Calculated properties

[r²SCAN+SOC] PtAuAgZn(110) slab (P4mm), 8.1 Å film (remark: doubtful): D(E) averaged from about 0.2 eV below to about 0.2 eV above EF = 0.360 states/eV per atom
[PBEsol] AuSnBi(110) slab (F-43m), 9.7 Å film (remark: doubtful): D(E) averaged from about 0.2 eV below to about 0.2 eV above EF = 0.560 states/eV per atom
[TM] Au3Ag2In(001) slab (P2/m), 6.4 Å film (remark: doubtful: the k-mesh, or the interpolation on it, may be too coarse): D(E) averaged from about 0.2 eV below to about 0.2 eV above EF = 0.387 states/eV per atom
[r²SCAN] Ti8ZnSb2 (C2/m), (100) surface, 13.5 Å film: D(E) averaged from about 0.2 eV below to about 0.2 eV above EF = 1.108 states/eV per atom
[v2-sregTM] CaCo2SiP(100) slab (I4mm), 3.8 Å film: D(E) averaged from about 0.2 eV below to about 0.2 eV above EF = 0.710 states/eV per atom
[PBEsol] Hf4AlC2Se(11-20) slab (P-6m2), 8.3 Å film: D(E) averaged from about 0.2 eV below to about 0.2 eV above EF = 0.558 states/eV per atom
[PBEsol] delafossite RhPdO2: D(E) averaged from about 0.2 eV below to about 0.2 eV above EF = 0.164 states/eV per atom, average vF = 5.355 10⁵ m/s
[PBEsol] Rh2CoSe6(110) slab (C2/m), 10.7 Å film: D(E) averaged from about 0.2 eV below to about 0.2 eV above EF = 0.554 states/eV per atom
[PBEsol] VW2Si6(010) slab (Immm), 11.7 Å film: D(E) averaged from about 0.2 eV below to about 0.2 eV above EF = 0.614 states/eV per atom
[LDA] CrRu2 (Pnma), (100) surface, 10.3 Å film: D(E) averaged from about 0.2 eV below to about 0.2 eV above EF = 1.071 states/eV per atom
[HSE06] CaNiSi2, (11-20) film, about 8 Å thick (on the ordered crystal's own axes), with Ba for the outermost Ca: D(E) averaged from about 0.2 eV below to about 0.2 eV above EF = 0.356 states/eV per atom
[PBEsol] MgZr3(001) slab (Pmmn), 11.0 Å film: D(E) averaged from about 0.2 eV below to about 0.2 eV above EF = 1.003 states/eV per atom
[PBEsol] SrCaAg(100) slab (I4mm), 9.5 Å film: D(E) averaged from about 0.2 eV below to about 0.2 eV above EF = 0.821 states/eV per atom
[HSEsol] CrRh2, thin film exposing the (010) face, about 14 Å thick ({10-10} on the underlying hexagonal axes): D(E) averaged from about 0.2 eV below to about 0.2 eV above EF = 0.857 states/eV per atom
[PBEsol] In2GaTe2Se (Imm2): D(E) averaged from about 0.2 eV below to about 0.2 eV above EF = 0.409 states/eV per atom
[r²SCAN] Ca4Pt2Pd(10-11) slab (R-3m), 8.3 Å film: D(E) averaged from about 0.2 eV below to about 0.2 eV above EF = 0.467 states/eV per atom